First-principles data

## amorphous oxide with a metal composition of In:Ga:Zn = 3:1:2, O atom (bonded to 1 In, 1 Ga and 1 Zn; 3.26 Å from the defect) at an O vacancy holding one H (charge +1; as H on metal; the missing O was bonded to 3 In; nearest metals In at 2.1 Å, In at 2.2 Å, In at 2.6 Å, Zn at 3.3 Å and Zn at 3.5 Å)
DFT-r2SCAN results
remark: not checked against measurements; a learned potential made the glass; without the cell's charged background, about 0.2 eV higher per unit of positive charge; with the core hole its sign may differ
initial-state ΔBE(O 1s) vs. the O mean in the defect-free film: -0.42 eV
O 1s binding energy shift in the initial-state approximation, relative to the same atom without the defect: -0.13 eV

## amorphous In-Ga oxide (In:Ga = 1:1), O atom (bonded to 2 In and 2 Ga; 2.76 Å from the defect) at an O vacancy holding one H (charge +1; as H on metal; the missing O was bonded to 1 In and 2 Ga; nearest metals Ga at 1.8 Å, In at 2.0 Å, Ga at 2.7 Å, Ga at 3.0 Å and In at 3.2 Å)
DFT-r2SCAN results
remark: not checked against measurements; a learned potential made the glass; without the cell's charged background, about 0.2 eV higher per unit of positive charge; with the core hole its sign may differ
initial-state ΔBE(O 1s) vs. the O mean in the defect-free film: -0.14 eV
O 1s binding energy shift in the initial-state approximation, relative to the same atom without the defect: 0.02 eV

## amorphous oxide with a metal composition of In:Ga:Zn = 5:1:3, O atom (bonded to 3 In and 1 Zn; 2.64 Å from the defect) (the higher in shift of 2 such) at an O vacancy holding one H (charge +1; as H on metal; the missing O was bonded to 3 In and 1 Ga; nearest metals Ga at 1.8 Å, In at 2.2 Å, In at 2.3 Å, In at 2.3 Å and In at 3.4 Å)
DFT-r2SCAN results
remark: not checked against measurements; a learned potential made the glass; without the cell's charged background, about 0.2 eV higher per unit of positive charge; with the core hole its sign may differ
initial-state ΔBE(O 1s) vs. the O mean in the defect-free film: 0.29 eV
O 1s binding energy shift in the initial-state approximation, relative to the same atom without the defect: 0.36 eV

## amorphous oxide with a metal composition of In:Ga:Zn = 4:2:3, O atom (bonded to 2 In and 1 Ga; 2.50 Å from the defect) at interstitial H (charge +1; as a hydroxyl; nearest metals Zn at 2.5 Å, In at 2.6 Å, Ga at 2.6 Å, In at 3.3 Å and Ga at 3.4 Å)
DFT-r2SCAN results
remark: not checked against measurements; a learned potential made the glass; includes a lasting rearrangement of the glass; without the cell's charged background, about 0.2 eV higher per unit of positive charge; with the core hole its sign may differ
initial-state ΔBE(O 1s) vs. the O mean in the defect-free film: 0.11 eV
O 1s binding energy shift in the initial-state approximation, relative to the same atom without the defect: -0.10 eV

## low-density amorphous InGaZnO₄ (5.53 g/cm³), O atom (bonded to 3 In; 2.65 Å from the defect) at an O vacancy (charge 0; the missing O was bonded to 2 In and 1 Ga; nearest metals In at 1.5 Å, Ga at 1.7 Å, In at 2.5 Å, Zn at 3.2 Å and In at 3.5 Å)
DFT-r2SCAN results
remark: not checked against measurements; a learned potential made the glass; with the core hole its sign may differ
initial-state ΔBE(O 1s) vs. the O mean in the defect-free film: -0.07 eV
O 1s binding energy shift in the initial-state approximation, relative to the same atom without the defect: 0.18 eV

## amorphous InGaO_x (In/Ga = 1/5), O atom (bonded to 3 In and 1 Ga; 3.97 Å from the defect) at an O vacancy holding one H (charge -1; as H on metal; the missing O was bonded to 1 In and 2 Ga; nearest metals Ga at 1.9 Å, In at 2.0 Å, Ga at 2.4 Å, Ga at 3.4 Å and Ga at 3.6 Å)
DFT-r2SCAN results
remark: not checked against measurements; a learned potential made the glass; metals trap two of the electrons, and in HSE06 such forms are almost never as stable as charge +1; without the cell's charged background, about 0.2 eV higher per unit of positive charge; with the core hole its sign may differ
initial-state ΔBE(O 1s) vs. the O mean in the defect-free film: -0.06 eV
O 1s binding energy shift in the initial-state approximation, relative to the same atom without the defect: 0.04 eV

## amorphous oxide with a metal composition of In:Ga:Zn = 1:1:2, O atom (bonded to 2 In and 2 Zn; 3.09 Å from the defect) at an O vacancy (charge 0; the missing O was bonded to 1 In and 3 Zn; nearest metals In at 1.6 Å, Zn at 1.8 Å, Zn at 2.3 Å, Zn at 2.4 Å and Ga at 3.6 Å)
DFT-r2SCAN results
remark: not checked against measurements; a learned potential made the glass; with the core hole its sign may differ
initial-state ΔBE(O 1s) vs. the O mean in the defect-free film: -0.15 eV
O 1s binding energy shift in the initial-state approximation, relative to the same atom without the defect: 0.01 eV

## amorphous InZnO_x (In/Zn = 1/3), O atom (bonded to 1 In and 3 Zn; 3.35 Å from the defect) at an O vacancy (charge 0; the missing O was bonded to 1 In and 3 Zn; nearest metals Zn at 1.6 Å, Zn at 1.8 Å, In at 1.9 Å, Zn at 3.1 Å and Zn at 3.2 Å)
DFT-r2SCAN results
remark: not checked against measurements; a learned potential made the glass; it may ionize in a larger cell; with the core hole its sign may differ
initial-state ΔBE(O 1s) vs. the O mean in the defect-free film: 0.24 eV
O 1s binding energy shift in the initial-state approximation, relative to the same atom without the defect: -0.05 eV

## amorphous GaZnO_x (Ga/Zn = 1/1), O atom (bonded to 3 Ga; 2.38 Å from the defect) (the lower in shift of 2 such) at interstitial H (charge -1; as a hydroxyl; nearest metals Ga at 2.4 Å, Zn at 2.4 Å, Ga at 2.7 Å, Ga at 2.8 Å and Ga at 2.8 Å)
DFT-r2SCAN results
remark: not checked against measurements; a learned potential made the glass; metals trap two of the electrons, and in HSE06 such forms are almost never as stable as charge +1; includes a lasting rearrangement of the glass; without the cell's charged background, about 0.2 eV higher per unit of positive charge; with the core hole its sign may differ
initial-state ΔBE(O 1s) vs. the O mean in the defect-free film: 0.27 eV
O 1s binding energy shift in the initial-state approximation, relative to the same atom without the defect: -0.07 eV

## amorphous oxide with a metal composition of In:Ga:Zn = 5:1:6, O atom (bonded to 4 Zn; 2.77 Å from the defect) at interstitial H (charge -1; as H on metal; nearest metals Zn at 1.7 Å, In at 2.0 Å, In at 2.8 Å, In at 3.0 Å and Zn at 3.1 Å)
DFT-r2SCAN results
remark: not checked against measurements; a learned potential made the glass; usually not the lowest form at this charge; without the cell's charged background, about 0.2 eV higher per unit of positive charge; with the core hole its sign may differ
initial-state ΔBE(O 1s) vs. the O mean in the defect-free film: -0.03 eV
O 1s binding energy shift in the initial-state approximation, relative to the same atom without the defect: -0.03 eV

## W(110)–amorphous Al₂O₃–W(110) junction with O added at an areal density of 6.2 nm⁻², model's only O atom bonded to two Al and two W in the amorphous Al2O3 in a stack
PBEsol on r²SCAN geometries results
remark: atoms' shifts narrowly missed their lab check; one small model of the interface; the stack has a lower, rebuilt form; the shift's zero is unsure by a few tenths of an eV
initial-state O 1s binding-energy shift (relative to the mean line 3 to 5.5 Å from the metal in the amorphous Al2O3): 0.54 eV

## amorphous oxide with a metal composition of In:Ga:Zn = 2:2:1, O atom (bonded to 1 In and 2 Zn; 2.79 Å from the defect) at interstitial H (charge -1; as H on metal; nearest metals In at 1.9 Å, In at 2.0 Å, Zn at 2.5 Å, Ga at 2.7 Å and Zn at 3.1 Å)
DFT-r2SCAN results
remark: not checked against measurements; a learned potential made the glass; usually not the lowest form at this charge; includes a lasting rearrangement of the glass; without the cell's charged background, about 0.2 eV higher per unit of positive charge; with the core hole its sign may differ
initial-state ΔBE(O 1s) vs. the O mean in the defect-free film: -0.85 eV
O 1s binding energy shift in the initial-state approximation, relative to the same atom without the defect: 0.17 eV